First-principles data

DFT-PBEsol run on monoclinic neodymium oxide NdO2 (C2/m), (010) slab, film thickness 8.0 Å finished: specific surface energy = 1.0 J m-2